First-principles data

Cr4As3 in Cm, (100) surface, ending in As over Cr and, on the other side, ending in As over Cr and CrAs | r2SCAN meta-GGA | average surface energy of the two slab faces: 1.19 J/m2 | directionally averaged mean tensile surface stress f: 0.6 N/m
WSi2O6 in C2/c, (100) slab, top layer 2 O, then Si and, on the other side, top layer O, then W | r²SCAN+U | average surface energy of the two slab faces: 0.80 J/m2 | occupied surface-state level above the bulk VBM: 0.27 eV | E_CBM − ESS (lowest unoccupied surface state): 0.12 eV | directionally averaged mean tensile surface stress f: 2.9 N/m
Co2AlSi in Fm-3m, (111) slab, top layer half a plane of Co, then Al and, on the other side, top layer half a plane of Co, then Si | r2SCAN meta-GGA | average surface energy of the two slab faces: 2.31 J/m2 | directionally averaged mean tensile surface stress f: 3.1 N/m
La4GeSe3 in I4/mmm, (101) slab, top layer LaSe, then LaSe and LaGe and, on the other side, top layer LaSe, then LaGe | r²SCAN+rVV10 | average surface energy of the two slab faces: 1.01 J/m2 | directionally averaged mean tensile surface stress f: 0.7 N/m
SrTi(PO4)2 in C2/c, (20-1) slab, top layer half a plane of SrO2, then 2 O | r2SCAN meta-GGA | average surface energy of the two slab faces: 0.77 J/m2 | occupied surface-state level above the bulk VBM: 1.13 eV | directionally averaged mean tensile surface stress f: 0.6 N/m
La2Mg4CoCu in Amm2, (001) slab, top layer La, then La and 2 Mg and, on the other side, top layer 2 Mg, then Cu | r2SCAN meta-GGA | average surface energy of the two slab faces: 0.88 J/m2 | directionally averaged mean tensile surface stress f: 0.8 N/m
AuBe in P213, (110) slab, top layer AuBe, then Au and, on the other side, top layer Be, then Be | r2SCAN meta-GGA | average surface energy of the two slab faces: 1.33 J/m2 | directionally averaged mean tensile surface stress f: 0.9 N/m
ordered SrIn0.5Al1.5 in Cm, (001) slab, top layer Sr, then Al and, on the other side, top layer Sr, then In | r2SCAN meta-GGA | average surface energy of the two slab faces: 0.60 J/m2 | directionally averaged mean tensile surface stress f: 0.8 N/m
Ti5VC3 in C2/m, (001) surface, ending in C over Ti, Ti2C and V and, on the other side, ending in Ti over Ti2C and V | r2SCAN meta-GGA | average surface energy of the two slab faces: 2.74 J/m2 | directionally averaged mean tensile surface stress f: 1.0 N/m
VCo3 in Pm-3m, (100) slab, top layer VCo, then 2 Co and, on the other side, top layer 2 Co, then VCo | r2SCAN meta-GGA | average surface energy of the two slab faces: 2.74 J/m2 | directionally averaged mean tensile surface stress f: 1.4 N/m
Zr5Ga in Cmmm, (001) slab, top layer 3 Zr, then Zr2Ga and, on the other side, top layer Zr2Ga, then 3 Zr | r2SCAN meta-GGA | average surface energy of the two slab faces: 1.63 J/m2 | directionally averaged mean tensile surface stress f: 2.5 N/m
MgPd4Cu3 in P4/mmm, (001) slab, top layer 2 Pd, then 2 Cu and, on the other side, top layer MgCu, then 2 Pd | r2SCAN meta-GGA | average surface energy of the two slab faces: 1.74 J/m2 | directionally averaged mean tensile surface stress f: 1.3 N/m
PdP3 in Im-3, (110) slab, top layer 2 P, then 2 Pd and, on the other side, top layer P, then 2 P | r2SCAN meta-GGA | average surface energy of the two slab faces: 0.73 J/m2 | directionally averaged mean tensile surface stress f: 1.0 N/m
ordered Hf1.5Zr1.5In in Pmmm, (001) slab, top layer HfZr, then ZrIn and, on the other side, top layer ZrIn, then 2 Hf | r2SCAN meta-GGA | average surface energy of the two slab faces: 1.74 J/m2 | directionally averaged mean tensile surface stress f: 2.0 N/m
Cu2ScO4 in C2/c, (11-1) surface, ending in O over ScO and, on the other side, ending in O over O and 3 Cu | r2SCAN meta-GGA | average surface energy of the two slab faces: 1.46 J/m2 | occupied surface-state level above the bulk VBM: 0.25 eV | directionally averaged mean tensile surface stress f: 1.4 N/m
ordered Hf0.25Zr0.75N in R-3m, (10-11) slab, top layer half a plane of N, then Zr, N and Hf and, on the other side, top layer half a plane of N, then Zr, N, Zr, N and Hf | r2SCAN meta-GGA | average surface energy of the two slab faces: 2.61 J/m2 | directionally averaged mean tensile surface stress f: -0.7 N/m
Y5Mg4Al in P4/mmm, (001) slab, top layer Y, then Al and, on the other side, top layer Mg, then Y, Mg, Y and Mg | r2SCAN meta-GGA | average surface energy of the two slab faces: 1.05 J/m2 | directionally averaged mean tensile surface stress f: 1.5 N/m
MgMoN2 in P63/mmc, (10-11) slab, top layer Mg, then Mo and, on the other side, top layer Mo, then N | r2SCAN meta-GGA | average surface energy of the two slab faces: 2.97 J/m2 | directionally averaged mean tensile surface stress f: 2.4 N/m
Ca5Sb3 in P63/mcm, (10-11) surface, ending in CaSb over Ca and, on the other side, ending in Ca over Sb | r²SCAN+rVV10 | average surface energy of the two slab faces: 0.83 J/m2 | directionally averaged mean tensile surface stress f: -0.1 N/m
YCu2Si2 in I4/mmm, (001) surface, ending in Y over Si and, on the other side, ending in Si over 2 Cu | r2SCAN meta-GGA | average surface energy of the two slab faces: 2.00 J/m2 | directionally averaged mean tensile surface stress f: -0.5 N/m
Pt2Ge3 in Pnma, (100) slab, top layer half a plane of Pt, then Ge, Ge and Pt | r2SCAN meta-GGA | average surface energy of the two slab faces: 1.35 J/m2 | directionally averaged mean tensile surface stress f: 0.7 N/m
cubic Laves phase YCo2 in Fd-3m, (110) slab, top layer half a plane of Co, then YCo | r2SCAN meta-GGA | average surface energy of the two slab faces: 1.58 J/m2 | directionally averaged mean tensile surface stress f: 1.5 N/m
Sr3Al2Sn2 in Immm, (101) slab, top layer Al, then Al and, on the other side, top layer Sr, then Sn | r2SCAN meta-GGA | average surface energy of the two slab faces: 0.87 J/m2 | directionally averaged mean tensile surface stress f: 0.7 N/m
Cu2HgSnSe4 in Pmn21, (100) slab, top layer HgSnSe2, then Cu2Se2 and, on the other side, top layer Cu2Se2, then HgSnSe2 | r²SCAN+rVV10 | average surface energy of the two slab faces: 0.50 J/m2 | directionally averaged mean tensile surface stress f: 0.5 N/m